First-principles data

amorphous SiO₂ surface model (OH coverage = 4.1 nm⁻²), loss peak (mostly the O-H stretch of weakly hydrogen-bonded OH bonded to Si; the lower in wavenumber of 2 such) in the infrared difference spectrum (after less before, reacting groups only, field normal to the surface, 20 cm-1 line width) of the step O-H* + O-HfCl3* → (O)2HfCl2* + HCl (earlier: HfCl4 binds at O-H and loses Cl as HCl), 1.5 nm² cell by r2SCAN+rVV10 (remark: such values missed their lab check in r2SCAN+rVV10; one small patch, and a learned potential made the glass; the product may have lower forms) -> harmonic wavenumber 3719 cm^-1
otherwise H-covered Si(001)-2×1, band of the Ge-Cl stretch of Cl bonded to Ge (one mode per cell) at the reacting site before the step Cl* + H* → HCl(g) (with one atom from each of two neighbouring top atoms that aren't dimerised (GeH-Cl and GeH-H); each site atom also has an outer H), 2.4 nm² cell by r2SCAN+rVV10 -> harmonic wavenumber 382 cm^-1, ν̃_harm with H replaced by ²H 381 cm^-1
(0001)-oriented β-Si₃N₄ with 6.0 NH₂ and 6.0 NH surface species per nm², gain peak (mostly the scissor of NH2 bonded to Si) in the infrared difference spectrum (after less before, reacting groups only, field normal to the surface, 20 cm-1 line width) of the step N-H* + MoCl5 → N-MoCl4* + HCl, 1.5 nm² cell by r2SCAN+rVV10 (remark: such values missed their lab check in r2SCAN+rVV10; the product may have lower forms) -> harmonic wavenumber 1557 cm^-1
Ge(100)-(2×1), with one OH and one H on each dimer, and every OH on the same side of the row, band of the skeletal bend at Hf bonded to three N and O (mixed with the torsion of CH3 bonded to N; skeletal bend at N bonded to two C and Hf; one mode per cell) at the reacting site after the step O-H* + Hf(NMe2)4 → O-Hf(NMe2)3* + HNMe2, 1.3 nm² cell by r2SCAN+rVV10 (remark: the product may have lower forms) -> harmonic wavenumber 343 cm^-1, ν̃_harm with H replaced by ²H 298 cm^-1
alpha-aluminium oxide (space group R3̄c, #167), native oxygen interstitial (Oᵢ), charge +1, C1 symmetry, local vibrational mode: the only one, mainly a stretch of O-O by PBEsol at r2SCAN's lattice (remark: its lab check passed, but had no case like this) -> harmonic wavenumber 1081 cm^-1
bare Ru(0001) surface, band of the symmetric Ru-C stretch of CH3 bonded to three Ru (mixed with the skeletal bend at Ru bonded to C and 9 Ru; one mode per cell) at the reacting site before the step Me* + H* → CH4 (earlier: CH4 dissociates at a bond to H), 1.0 nm² cell by DFT-PBEsol (remark: such values missed their lab check in r2SCAN+rVV10) -> harmonic wavenumber 417 cm^-1
AlN(10-10), with one NH2 on each top Al and one H on each top N, band of the scissor of NH2 bonded to Al and Hf (mixed with the scissor of NH2 bonded to Al; one mode per cell) at the reacting site after the step N-H* + HfCl4 → N-HfCl3* + HCl, 0.9 nm² cell by r2SCAN+rVV10 (remark: noisy force constants; the product may have lower forms) -> harmonic wavenumber 1545 cm^-1, ν̃_harm with H replaced by ²H 1137 cm^-1
gaseous HOCO⁻, singlet, anion of: hydroxyformyl radical by ωB97X-D3(BJ) -> vibrational wavenumber in the harmonic approximation (mode 1 out of 6, lowest first) 589 cm^-1, vibrational wavenumber in the harmonic approximation (mode 2 out of 6, lowest first) 657 cm^-1, vibrational wavenumber in the harmonic approximation (mode 3 out of 6, lowest first) 749 cm^-1, vibrational wavenumber in the harmonic approximation (mode 4 out of 6, lowest first) 1205 cm^-1, vibrational wavenumber in the harmonic approximation (mode 5 out of 6, lowest first) 1619 cm^-1, vibrational wavenumber in the harmonic approximation (mode 6 out of 6, lowest first) 3591 cm^-1
(1̄11) facet of monoclinic ZrO₂ hydroxylated to 4.5 bridging OH sites per nm², band of the bend of OH bonded to two Zr (the highest in wavenumber of 4 such; one mode per cell) at the reacting site after the step O-H* + MoO2Cl2 → O-MoO2Cl* + HCl, 1.3 nm² cell by r2SCAN+rVV10 (remark: such values missed their lab check in r2SCAN+rVV10; the product may have lower forms) -> harmonic wavenumber 855 cm^-1, ν̃_harm with H replaced by ²H 626 cm^-1
AlAs (aluminium arsenide), oxygen on the arsenic site paired with silicon on the aluminum site (OAs–SiAl), charge +1, C3v symmetry, local vibrational mode: the 5th highest of 5, 2-fold degenerate, in a phonon gap by DFT (r2SCAN) (remark: its lab check passed, but had no case like this) -> harmonic wavenumber 240 cm^-1, ¹⁸O-labelled mode wavenumber in the harmonic approximation (label replacing the ¹⁶O of the defect) 238 cm^-1
gaseous MnO3, name: manganese trioxide by ωB97X-D3(BJ) -> vibrational wavenumber in the harmonic approximation (mode 1 out of 6, lowest first) 112 cm^-1, vibrational wavenumber in the harmonic approximation (mode 2 out of 6, lowest first) 369 cm^-1, vibrational wavenumber in the harmonic approximation (mode 3 out of 6, lowest first) 370 cm^-1, vibrational wavenumber in the harmonic approximation (mode 4 out of 6, lowest first) 971 cm^-1, vibrational wavenumber in the harmonic approximation (mode 5 out of 6, lowest first) 1019 cm^-1, vibrational wavenumber in the harmonic approximation (mode 6 out of 6, lowest first) 1019 cm^-1
hydroxylated monoclinic HfO2(-111), with 2.3 terminal OH and 2.3 bridging OH per nm², loss peak (mostly the O-H stretch of hydrogen-bonded OH bonded to two Hf) in the infrared difference spectrum (after less before, reacting groups only, field normal to the surface, 20 cm-1 line width) of the step OH* + aniline → NHPh* + H2O, 1.3 nm² cell by r2SCAN+rVV10 (remark: such values missed their lab check in r2SCAN+rVV10; the product may have lower forms) -> harmonic wavenumber 3112 cm^-1